Crystal  Symmetry  Case  Method  Remark  Result
SnSi7C8  Cm  neutral C vacancy (site 1 of 8), 32-atom cell, from the pure elements  SevenNet-0 (machine-learned potential)  doubtful: the cell, or its vacuum, may be too small for this result  formation energy E_f 1.58 eV
Sn2PtSSe5  Cm  sheet, 2 layers  r2SCAN+D3(BJ)  doubtful  CBM effective mass 0.67 m0
rhombohedral CsLaNF (11-20)  R3m  7.7 Å thin film  PET-MAD-S 1.6+D3(BJ) (machine-learned potential)  -  surface energy per unit area 0.76 J m-2
hexagonal La3Y  P63/mmc  Sr(Y) defect, 1 of 6 replaced  SevenNet-0 (machine-learned potential)  -  substitution energy E_sub 0.50 eV
trigonal MnFeCo  P3m1  -  PET-OMat-S (machine-learned potential)  -  volume 10.3 A^3/atom
GaP  -  slab model of the (110) surface, roughly 10 angstroms thick  PBE0@PBE  -  calculated min. direct gap 3.026 eV
fergusonite YNbO4  C2/c  (010) surface, 16.4 Å film  DFT (PBE)  doubtful: it includes the strain energy of another functional's geometry  surface energy per unit area 1.17 J m-2
monoclinic Ti2Sn3Se10  C2/m  -  r2SCAN+D3(BJ)  -  electronic density of states near the Fermi level (within about 0.4 eV) 0.212 states/eV per atom